DFT results

rhombohedral Cd5S2Se2Te [R3m, no. 160]
functional: r²SCAN
D_calc: 6.628 g/cc
mean nearest-neighbour distance: 2.809 Å
a: 4.001 Å
unit-cell parameter c: 49.44 Å
mean distance between the cadmium site and the 6 closest atoms: 2.840 Å

hexagonal AgSrSi [P63/mmc, no. 194]
functional: r²SCAN
D_calc: 4.898 g/cc
mean nearest-neighbour distance: 2.808 Å
a: 4.334 Å
unit-cell parameter c: 9.317 Å
mean distance between the silver site and the 3 closest atoms: 2.502 Å

rhombohedral V2C [R-3m, no. 166]
functional: r²SCAN
D_calc: 5.749 g/cc
mean nearest-neighbour distance: 2.004 Å
a: 2.920 Å
unit-cell parameter c: 13.37 Å
mean distance between the vanadium site and the 3 closest atoms: 2.004 Å
expt.: V2C (Fe2N type, P63/mmc): density = 5750 kg/m³

cubic PdV6Si [Pm-3, no. 200]
functional: r²SCAN
D_calc: 6.881 g/cc
mean nearest-neighbour distance: 2.405 Å
a: 4.736 Å
mean distance between the palladium site and the 12 closest atoms: 2.657 Å

monoclinic MgCa5Se6 [Cm, no. 8]
functional: r²SCAN
D_calc: 2.875 g/cc
mean nearest-neighbour distance: 2.727 Å
a: 7.878 Å
cell parameter along the b axis: 13.74 Å
unit-cell parameter c: 7.877 Å
angle β between the conventional lattice vectors a and c: 108.9 degrees

Zn4STe3 [Pmm2]
functional: r²SCAN
D_calc: 5.377 g/cc
mean nearest-neighbour distance: 2.497 Å
a: 4.208 Å
cell parameter along the b axis: 8.428 Å
unit-cell parameter c: 5.889 Å
mean distance between the zinc site and the 4 closest atoms: 2.574 Å

hexagonal NaCs2P [P63/mmc, no. 194]
functional: r²SCAN
D_calc: 3.377 g/cc
mean nearest-neighbour distance: 3.334 Å
a: 5.262 Å
unit-cell parameter c: 13.12 Å
average distance d_avg from Cs to the 11 nearest atoms: 3.845 Å

monoclinic WTiVSi6 [P2, no. 3]
functional: r²SCAN
D_calc: 6.282 g/cc
mean nearest-neighbour distance: 2.496 Å
a: 4.619 Å
cell parameter along the b axis: 6.412 Å
unit-cell parameter c: 4.639 Å
angle β between the conventional lattice vectors a and c: 119.8 degrees

tetragonal Ni2CoAl3 [P4/mmm, no. 123]
functional: PBEsol
D_calc: 6.151 g/cc
mean nearest-neighbour distance: 2.464 Å
a: 2.822 Å
unit-cell parameter c: 8.723 Å
mean distance between the aluminum site and the 12 closest atoms: 2.586 Å

WTaSi2C4 [P3m1]
functional: r²SCAN
D_calc: 8.232 g/cc
mean nearest-neighbour distance: 1.952 Å
a: 3.143 Å
unit-cell parameter c: 11.06 Å
mean distance between the tantalum site and the 4 closest atoms: 2.068 Å

tetragonal Au2MoTi5 [P-4m2, no. 115]
functional: r²SCAN
D_calc: 9.316 g/cc
mean nearest-neighbour distance: 2.593 Å
a: 5.071 Å
unit-cell parameter c: 5.054 Å
mean distance between the molybdenum site and the 14 closest atoms: 2.940 Å

triclinic Sn2CuZnP3Sb [P1, no. 1]
functional: r²SCAN
D_calc: 5.091 g/cc
mean nearest-neighbour distance: 2.386 Å
a: 5.693 Å
cell parameter along the b axis: 5.713 Å
unit-cell parameter c: 7.024 Å
mean distance between the copper site and the 4 closest atoms: 2.343 Å

SrBiPO6 [P312]
functional: r²SCAN
D_calc: 5.822 g/cc
mean nearest-neighbour distance: 1.861 Å
a: 5.117 Å
unit-cell parameter c: 5.327 Å
mean distance between the strontium site and the 6 closest atoms: 2.538 Å

monoclinic Ba2CN2BrCl [Cm, no. 8]
functional: r²SCAN
D_calc: 3.933 g/cc
mean nearest-neighbour distance: 2.247 Å
a: 10.21 Å
cell parameter along the b axis: 4.633 Å
unit-cell parameter c: 7.730 Å
angle β between the conventional lattice vectors a and c: 96.63 degrees

tetragonal Ga2LiKS4 [I-4, no. 82]
functional: r²SCAN
D_calc: 2.848 g/cc
mean nearest-neighbour distance: 2.414 Å
a: 6.425 Å
unit-cell parameter c: 8.862 Å
mean distance between the potassium site and the 4 closest atoms: 2.988 Å

Rb2Li2TeSe [Imma]
functional: HSE06
D_calc: 3.646 g/cc
mean nearest-neighbour distance: 2.986 Å
a: 6.763 Å
cell parameter along the b axis: 6.800 Å
unit-cell parameter c: 15.50 Å
average distance d_avg from Te to the 4 nearest atoms: 2.891 Å